r2SCAN+SOC predicts that monoclinic La2AuAs2O in C2/m (remark: The undoped crystal's own electrons and holes change the coefficient by 10 μV/K or more up to 10¹⁹ per cm³ at 300 K, up to 10²⁰ at 600 K and up to 10²⁰ at 900 K, and the second set's often at heavier doping and lower temperature too. Those values, of which some even have their sign reversed, hang on the gap, and on giving electrons and holes the same relaxation time. r2SCAN usually makes a gap too narrow. HSE06 gives these bands a gap of 0.27 eV) has an intrinsic electrical conductivity divided by the relaxation time at 300 K of 0.26 ×10¹⁸ per Ω m s, an intrinsic electrical conductivity divided by the relaxation time at 600 K of 2.1 ×10¹⁸ per Ω m s and an intrinsic electrical conductivity divided by the relaxation time at 900 K of 5.1 ×10¹⁸ per Ω m s.